formula	symmetry	theory	result
AlTi<sub>3</sub>S<sub>6</sub>	P-1	HSE06 hybrid DFT	computed least direct gap 0.84 eV
BaPd<sub>3</sub>Cu<sub>2</sub>	P6/mmm	r2SCAN meta-GGA	nearest neighbours (Pd–Cu) 2.59 Å; nearest neighbours (Ba–Cu) 3.22 Å
Fr<sub>3</sub>Ag<sub>2</sub>F<sub>6</sub>	I4/mmm	r2SCAN meta-GGA	sizes of spin moments (with spin-orbit coupling, Ag) 0.17 μB
Ca<sub>12</sub>Be<sub>17</sub>O<sub>29</sub>	F-43m	r2SCAN meta-GGA	gap slope with pressure -1.0 meV/GPa; computed gap slope with log volume 0.12 eV; computed least direct gap slope with log volume 0.12 eV; hydrostatic bulk modulus 113 GPa
Sc<sub>3</sub>AgAu<sub>2</sub>	P4/mmm	r2SCAN meta-GGA	bulk modulus 106 GPa
CsRbMnF<sub>5</sub>	Pmmm	r²SCAN+U	formation energy -3.00 eV per atom
Pt<sub>2</sub>ZrAl	Pnma	r2SCAN meta-GGA	plasma frequency 1.91 eV; rms Fermi velocity 2.67 ×10⁵ m/s; resistivity times mean free path 39.2 ×10⁻¹⁶ Ω m²; lowest plasma frequency 1.70 eV; highest plasma frequency 2.05 eV; resistivity times mean free path along best axis 35.9 ×10⁻¹⁶ Ω m²
CdH2SBr2	Cmc21	r²SCAN+rVV10	field gradient Vzz (Cd) 4.22 ×10²¹ V/m²; field gradient's asymmetry (Cd) 0.51; field gradient Vzz (H) 1.90 ×10²¹ V/m²; field gradient's asymmetry (H) 0.08; quadrupole coupling size (H) 0.131 MHz; highest NQR line (H) 0.101 MHz